Simulation summary

1. Br3 Cd1 I1 Te1 Zn2 (P3m1): r2SCAN net moment 0.00 μB/atom
2. O1 S15 Sn4 Sr12 (I-43m): HSE06 computed band gap 1.47 eV
3. KNaMgGeO4 (Pca21): HSE06 computed least direct gap 5.40 eV
4. TiMo3N4 (P-6m2): r2SCAN energy of formation -0.85 eV/atom
5. N1 O1 Zr3 (R-3): linear response in r2SCAN electron-phonon coupling λ 0.64
6. Ag2 Ba1 Se2 (Pnma), (101)-oriented surface: r2SCAN+rVV10 surface energy 0.66 J/m2
7. O5 Ti1 Tl1 V1 (Pna21): r2SCAN+U volume 15.2 Å³/atom
8. Ge2 S7 Sb2 (Fdd2): HSE06 computed band gap 3.24 eV
9. Bi1 Ca6 Cl1 F10 S2 (I4mm), (103)-oriented surface: r2SCAN+rVV10 surface energy 0.73 J/m2
10. N1 Nb4 O3 (Pm-3m): r2SCAN, from the optical spectrum plasma energy of the free electrons 4.49 eV
11. AlSi8As (R3m): HSE06 computed band gap 1.10 eV
12. rock-salt thorium monoselenide: PBEsol energy of formation -1.60 eV/atom
13. Ba2 O5 Pd1 Ti1 (P4/mmm): r2SCAN+rVV10 bulk modulus 155 GPa
14. ordered Mg0.8Cd0.2S (I-4m2): r2SCAN bulk modulus 60 GPa
15. MgCd7Te16 (P-1): r2SCAN+rVV10 lattice thermal conductivity in its best direction at 300 K by the Boltzmann equation in r2SCAN 0.77 W/(m K)
16. ordered Cs0.5Li0.5BeI1.5Br0.5Cl (P1): r2SCAN+rVV10 density 3.74 g/cm³, energy above competing phases 18 meV/atom, cohesive energy 3.28 eV/atom